Computed values

amorphous Al2O3 with 7.2×10¹⁴ OH/cm², reaction [C2H3O2]* + MoOF4 → F* + [C2H3O2]MoOF3* at a full inhibitor layer of acetic acid (bound by AcOH + OH* → C2H3O2* + H2O; 5.4 per nm²), less one molecule per cell,, 1.11 nm² supercell
functional: r2SCAN+rVV10
remark: an unconfirmed saddle; one patch of a glass that a learned potential made; the reference layer relaxed to a lower form; the slab has a lower form
Bader charge of the reacting Al atom at the transition state: 2.60 e
Bader charge of the reacting O atom at the transition state: -1.33 e
Bader charge of the reacting Mo atom at the transition state: 3.00 e
Bader charge of the reacting F atom at the transition state: -0.63 e